formula; space group; system; theory; remark; result
reaction IrH(PF3)4(g) + 9/4 O2(g) → Ir(s) + 4 POF3(g) + 1/2 H2O(g); -; -; r2SCAN+rVV10//rev-vdW-DF2; this method missed its lab check, putting depositions too far uphill; "ΔE_rxn (electronic) -10.71 eV; reaction free energy ΔG(T = 200 °C, p_i = 1 bar for each gas) -11.32 eV; reaction free energy ΔG(T = 300 °C, p_i = 1 bar for each gas) -11.46 eV; reaction free energy ΔG(T = 400 °C, p_i = 1 bar for each gas) -11.59 eV"
one added water molecule (whole or as two hydroxyls) in amorphous InGaZnO4 (cooled at 270 K/ps); -; mean over sites beside voids; HISS; "a learned potential made the glass; not checked against measurements, and a related check on crystals missed"; total energy of the two-hydroxyl configuration minus that of the molecular configuration -0.80 eV
unsaturated bond on a Ga atom bonded to three N atoms, close to the interface of Al2O3 on Al0.25Ga0.75N(0001); -; 0.9 Å into the Al0.25Ga0.75N from interface 1, the Ga face, (0001), of Al0.25Ga0.75N against Al2O3, total charge 0, reaction: Ga-H + HF → Ga-F + H2; r2SCAN; "one path at one site in one model; an end point may not be fully relaxed; the products have a lower arrangement; only H's modes are counted, with one too many at the saddle; not checked against measurements"; "ZPE correction to the forward barrier (H) -0.052 eV; zero-point energy of the transition state minus that of the reactant state, with deuterium -0.037 eV; zero-point vibrational energy correction to the reverse activation barrier, ordinary hydrogen (¹H) 0.003 eV; change in reverse barrier height due to zero-point energy, D case 0.002 eV; reaction-energy shift from zero-point motion for ¹H -0.055 eV; ZPE correction to the reaction energy (D) -0.039 eV"
isolated neutral I–Cs atom pair; -; head-on approach along the lowest potential curve found, at the stated c.m. energy; scalar-relativistic CCSD(T); not checked against measurements; "apsis of the collision at 1 eV 2.392 angstrom; apsis of the collision at 3 eV 2.282 angstrom; apsis of the collision at 10 eV 2.049 angstrom; apsis of the collision at 30 eV 1.734 angstrom; apsis of the collision at 100 eV 1.357 angstrom; apsis of the collision at 300 eV 1.042 angstrom"
β-Si3N4(0001) with 6.0 NH2 and 6.0 NH per nm²; -; "surface N atom (bonded to 2 H and Si, and to In of the adsorbate; donating an H bond to N; level with the adsorbate-free surface's top heavy atom) beside the adsorbed product of the step N-H* + InMe3 → N-InMe2* + CH4, coverage 0.67 per nm²"; HSE06 ΔSCF on r2SCAN+rVV10 geometries; "its lab check passed, but had no case like this; the product may have lower forms"; "N 1s BE (vs. E_vac of the adsorbate-free surface, one-point calibration to experiment) 402.54 eV; N 1s chemical shift referenced to the substrate's own N 1s line 2.11 eV"
diamond cubic Si; Fd-3m; Mn migration by the interstitial mechanism, path: the lowest for long-range travel, charge +1; HSE06; the same calculation in r2SCAN missed its lab check; "lowest principal value of the elastic dipole difference, saddle point minus orientation-averaged ground state (positive = expansive) 0.8 eV; middle eigenvalue of ΔP = P_saddle − ⟨P_ground state⟩, with ⟨ ⟩ the average over orientations (positive for lattice expansion) 2.9 eV; largest principal value of the saddle-point elastic dipole tensor relative to the orientationally averaged ground-state dipole tensor (positive for lattice expansion) 6.9 eV"
polar orthorhombic (Pca21) ZrO2 with Ba on 3.12% of the cation sites and compensating vacancies on 1.56% of the O sites; -; (001) film at -3% biaxial strain, one quasi-random Zr31BaO63 cell; r2SCAN+rVV10; -; "effective coordination number (ECN) of Ba 6.9; d_mean(Ba), bond length 2.581 angstrom; effective coordination number (ECN) of Zr 6.6; d_mean(Zr), bond length 2.121 angstrom; effective coordination number (ECN) of O 3.3; d_mean(O), bond length 2.119 angstrom"
B2* → 2 B* on Si-terminated PtSi(011) (b < a < c setting); -; -; r2SCAN+rVV10//rev-vdW-DF2; "the same calculation in rev-vdW-DF2 missed its lab check; the saddle has no imaginary mode on a rigid slab; the barrier may be too low, as DFT didn't follow the whole path"; activation energy from the adsorbed reactant 1.29 eV
O/γ-TiAl(110) (Al-terminated); -; periodic surface cell of 1.37 square nanometres; rev-vdW-DF2; "not checked against measurements; lies above a mixture of thinner and denser layers in rev-vdW-DF2"; "average formation energy per adsorbate at a coverage of 2.2 nm⁻², relative to gas-phase O2 -4.57 eV; average formation energy per adsorbate at a coverage of 4.4 nm⁻², relative to gas-phase O2 -4.49 eV"
CH3Cl/Mo(111) adsorption system; -; -; r2SCAN+rVV10//rev-vdW-DF2; the same calculation in rev-vdW-DF2 missed its lab check; "binding energy to the surface (negative if bound) -0.70 eV; E_form (ref. CH4(g), HCl(g), H2(g)) 0.24 eV"
W; Im-3m; Mn substituting for W at the unstable stacking fault for 1/2[11-1] slip on (112); RPBE on r2SCAN geometries; not checked against measurements; segregation energy at the site closest to the fault plane (negative = bound) -0.475 eV
gas-phase reaction TiF4(OH2) → TiF4 + H2O; -; -; a collision-limit estimate on PBE0-D3(BJ); not checked against measurements; "upper-bound log10 k(p→∞) at 200 °C, with k in s⁻¹ 11.4; upper-bound log10 k(p→∞) at 300 °C, with k in s⁻¹ 12.1; upper-bound log10 k(p→∞) at 400 °C, with k in s⁻¹ 12.7"
aminated (001) surface of monoclinic HfO2 with bridging NH2 and OH densities of 3.8 and 3.8 nm⁻², respectively; -; reaction SiMe3(NMe2) → SiMe3* + NMe2* (SiMe3(NMe2) = (dimethylamino)trimethylsilane), 1.06 nm² periodic slab model; r2SCAN+rVV10; "not checked against measurements; the slab has a lower form"; energy change of reaction from isolated reactants to adsorbed products 0.06 eV
the gas-phase reaction CH3C(CH3)NH → CH3CNH + CH3; -; -; a collision-limit estimate on PBE0-D3(BJ) with Lindemann falloff; not checked against measurements; log10 of the upper limit to the rate constant in s⁻¹ at 300 °C in 100 Pa of N2 -14.2
the reaction COOH* → CO2* + H* on Ru(0001); -; -; harmonic transition-state theory on r2SCAN+rVV10//rev-vdW-DF2; the same calculation in rev-vdW-DF2 missed its lab check on barriers; "log10 of the rate constant of the forward reaction in s⁻¹ at 200 °C 4.5; log10 of the rate constant of the forward reaction in s⁻¹ at 300 °C 6.0; log10 of the rate constant of the forward reaction in s⁻¹ at 400 °C 7.0; log10 of the backward rate constant in site⁻¹ s⁻¹ at 300 °C and unit coverages 2.8"
aqueous half-reaction [Ir(OH)5(H2O)]⁻ + e⁻ ⇌ [Ir(OH)5(H2O)]²⁻; -; -; LC-ωPBE-D3(BJ)/SMD//B3LYP-D4 with no outer waters and a literature proton hydration energy; "the same calculation in ωB97M-V/SMD missed its lab check; the method's mean absolute error on like measurements is 0.44 V"; standard potential E° vs. SHE -0.68 V
isolated neutral Ar–Nb atom pair; -; head-on approach along the lowest potential curve found, at the stated c.m. energy; scalar-relativistic PBE0; not checked against measurements; "apsis of the collision at 1 eV 2.166 angstrom; apsis of the collision at 3 eV 1.939 angstrom; apsis of the collision at 10 eV 1.658 angstrom; apsis of the collision at 30 eV 1.370 angstrom; apsis of the collision at 100 eV 1.060 angstrom; apsis of the collision at 300 eV 0.807 angstrom"
reaction [TiO(H2O)5]²⁺ + NH2OH ⇌ [Ti(NH2O)(OH)(H2O)4]²⁺ + H2O in aqueous solution; -; ligand, in any protonation state: hydroxylamine; r2SCAN-D4/SMD//B3LYP-D4 with no outer waters; not checked against measurements, and ωB97M-V/SMD's mean absolute error on binding constants is 8.1 log units; common logarithm of the reaction equilibrium constant at 25 °C 11.6
the gas-phase reaction V(OEt)4 + H2O → V(OH)(OEt)3 + EtOH; -; -; ωB97M-V//PBE0-D3(BJ); not checked against measurements; "heat of reaction at 298 K (ΔH, negative if exothermic) 13.7 kJ mol⁻¹; reaction free energy at 298 K and 1 bar 5 kJ mol⁻¹; reaction free energy at 500 K and 1 bar -2 kJ mol⁻¹; reaction free energy at 700 K and 1 bar -10 kJ mol⁻¹"
gas-phase EI fragmentation pathway TaCl4(OAc) + e⁻ → [TaCl4]⁺ + OAc + 2e⁻; -; -; ωB97M-V//ωB97X-D3(BJ); not checked against measurements; 0 K thermochemical threshold energy 11.57 eV
Nb_5 cluster on monolayer MoS2; -; lowest-lying isomer found, unreacted with the support; PBEsol; "the same calculation in r2SCAN+rVV10 missed its lab check; rests on an intact structure that is metastable against reacting with the surface; the program warned about an electronic state"; average binding energy per atom of the supported cluster, free-atom reference (positive = bound) 5.43 eV
Zr-substituted wurtzite AlN (cation-site fraction 6.25%) with compensating cation vacancies (cation-site fraction 2.08%); -; relaxed lattice parameters and positions (zero stress), one Al44Zr3N48 SQS, no configurational averaging; HSE06; the same calculation in r2SCAN+rVV10 missed its lab check; k_t² 12.3 %
gas-phase reaction Ga(NMe2)3 + HF → GaF(NMe2)2 + HNMe2; -; -; r2SCAN-D4//PBE0-D3(BJ); "not checked against measurements; the reactants first form a complex; the barrier from the reactants' complex may be much higher"; apparent enthalpy barrier of the single step at 298 K, relative to infinitely separated reactants -54.1 kJ mol⁻¹
magnesium on the indium site with added hydrogen near the interface of a-HfO2 on a-In2O3; -; depth in a-In2O3 = 3.0 Å, relative to interface 1; HSE06; "one site in one model; includes a wider rearrangement of the stack; its depth differs with its charge; not checked against measurements"; "energy to release H to an interstitial site 4.9 Å into amorphous In2O3, Fermi level at the VBM of amorphous In2O3 0.23 eV; E_bind (> 0 if bound) relative to interstitial H 4.9 Å into amorphous In2O3, E_F at mid-gap (a-In2O3) 0.23 eV"